Calculated properties

crystal & space group & case & method & remark & result \\
\hline
a-GaZnO (Ga:Zn = 5:1) & - & Ga atom (bonded to 4 O; 3.33 Å from the defect) at an O vacancy (charge +2; the missing O was bonded to 3 Ga; nearest metals Ga at 2.2 Å, Ga at 2.5 Å, Ga at 2.6 Å, Ga at 3.1 Å and Zn at 3.1 Å) & LAK on r²SCAN geometries & such values missed their lab check; a learned potential made the glass & nuclear quadrupole coupling constant C_Q of ⁷¹Ga 19.1 MHz \\
AlH(CH3) adsorbed on Al-terminated θ-CuAl2(001) precovered with 2.2 Me-amd per nm² & - & 1.83 nm² cell, Me-amd: N,N'-dimethylacetamidinate & rev-vdW-DF2 & the layer has a lower arrangement that the search missed & shortest bond between an Al atom of the adsorbate and an Al atom of the surface 2.59 Å; minimum adsorbate–surface H–Al distance 1.76 Å; Al–C bond distance in the adsorbate 2.00 Å; C–H bond distance in the adsorbate 1.10 Å; Al–H bond distance in the adsorbate 1.76 Å \\
a-GaZnO (Ga:Zn = 2:1) & - & O atom (neighbours Ga at 1.84 Å (which has 4 O), Ga at 1.94 Å (5 O), Zn at 2.03 Å (5 O), Zn at 2.15 Å (5 O)), defect-free, quenched sample 2, 1 eV broadening, energy scale calibrated to ZnO's measured peak & LAK with a full core hole on r²SCAN geometries & not checked against measurements; a learned potential made the glass & oxygen K-edge photoabsorption cross section at peak 1 of 3 1.16 Mb; O K-edge XAS peak cross-section (peak 2 of 3) 0.85 Mb; O K-edge NEXAFS cross section at the 3rd of 3 maxima 0.68 Mb \\
Si2N2O & Cmc21 & Co on Si's site, charge +1, spin 3, about C1 symmetry, nucleus: Si with 1 O at 1.63 Å and 3 N at 1.71 Å, 3.18 Å from the atom with the most spin & HSE & the isotropic part lacks core polarization & Si-29 contact hyperfine constant -1.82 MHz; anisotropic HF interaction constant b for ²⁹Si (defined by A∥ = a + 2b) -0.76 MHz \\
ZrSSe stacked AbC BaC on a ZrS2 layer, its S side down and Se side up (S-Zr-Se) & - & sites lettered from the bottom, anions in capitals, strained to a common lattice & rev-vdW-DF2 with spin-orbit coupling & not checked against measurements & absolute Γ-point VBM position (referenced to the vacuum above) -5.834 eV; layer-resolved VBM weight (layer 1, numbered bottom to top) 0.00 %; layer-resolved VBM weight (layer 2, numbered bottom to top) 100 %; vacuum-aligned CBM at M (top-side vacuum reference) -5.499 eV; CBM weight on layer 1 from the bottom 99 %; CBM weight on layer 2 from the bottom 1 % \\
gaseous Co(O2CH) & - & name: (formato)cobalt & binary-encounter-Bethe (BEB) theory on Hartree-Fock orbitals with an ωB97M-V threshold & not checked against measurements & Maxwellian electron-impact ionization rate coefficient at T_e = 2 eV 1.6e-16 m³/s; Maxwellian electron-impact ionization rate coefficient at T_e = 3 eV 1.3e-15 m³/s; Maxwellian electron-impact ionization rate coefficient at T_e = 5 eV 8.5e-15 m³/s \\
initially bare Rh(100), after adsorbing 0.9 F per nm² & - & 1.15 nm² cell & r²SCAN+rVV10 & from a provisional projection; its electronic state is in doubt & initial-state average ICOHP of the back bonds to Rh left unbroken, for surface Rh that gains 1 added F neighbours -1.33 eV; post-modification mean ICOHP of surviving Rh-Rh back bonds at surface Rh bonded to 1 added F -1.21 eV \\
β-Si3N4(10-10) (4.5 NH2/nm², 4.5 NH/nm²) & - & C atom (in C5H7O2, which has no bond to the surface; bonded to 3 H and C; one of 2 alike) of reacted acetylacetone (enol) (split into C5H7O2 (with no bond to the surface) and H (on N)), coverage 0.76 per nm² & PBEsol ΔSCF on r²SCAN+rVV10 geometries & not checked against measurements; other products may be lower & core-level shift of C 1s with respect to the C bonded to 3 H and C in gaseous acetylacetone, averaged over 2 such atoms -1.83 eV \\
rhombohedral perovskite LaAlO3 & - & vanadium atom occupying an Al lattice site, net spin 0 μB at charge +2 and 1 μB at charge +1 & HISS & this method missed its lab check & (2+/+) charge transition level above the VBM 1.57 eV; (2+/+) charge transition level below the CBM 4.59 eV \\
alpha-cristobalite SiO2 (101) surface carrying 4.9 × 10¹⁴ single silanols/cm² & - & band of the C-C stretch of CH bonded to two C and Hf (mixed with the rock of CH3 bonded to N; the lower in wavenumber of 2 such; one mode per cell) at the reacting site before the step O-Hf(C5H5)(NMe2)2* → O-HfH(C5H5)(NMe2)* + MeN=CH2 (earlier: HfCp(NMe2)3 binds at O-H and loses NMe2 as HNMe2), 1.6 nm² cell & GGA-PBEsol & such values missed their lab check in r2SCAN+rVV10 & band position (harmonic approximation) 1135 1/cm \\
initially bare bixbyite Y2O3(111), after replacing 3.1 O per nm² by 2 Br each & - & 1.94 nm² cell & r²SCAN+rVV10 & a rebuilt layer, which a real surface needn't reach & VBM of the upper half of the slab vs. vacuum -7.45 eV; lowest unoccupied state in the upper half of the slab, referenced to the vacuum level -3.12 eV \\
Si(100)-(2×1), with one NH2 and one H on each dimer, and every NH2 on the same side of the row & - & surface Si atom (bonded to H and Si, and to 2 O of the adsorbate; 0.8 Å below the adsorbate-free surface's top heavy atom) beside reacted RuO4 (split into ORu (on Si) and 3 × O (on Si)), coverage 0.85 per nm² & r²SCAN ΔSCF on r²SCAN+rVV10 geometries & its lab check passed, but had no case like this; other products may be lower & binding energy E_b of the silicon 2p3/2 level with respect to the vacuum level of the surface without adsorbates (calibrated to one measured line) 104.97 eV; Si 2p3/2 relative binding energy (substrate line set to zero) 1.72 eV; initial-state component of the Si 2p3/2 binding energy shift with respect to the substrate line 0.81 eV; final-state contribution to the Si 2p3/2 core-level shift relative to the substrate peak 0.91 eV \\